Simulation summary

intermetallic Sc$_{4}$TiVCo$_{6}$ [C2/m]
functional: PBEsol+SOC
average DOS within approximately ±0.4 eV of the Fermi level: 0.839 states/eV per atom
maximum absolute local orbital moment: 0.034 μB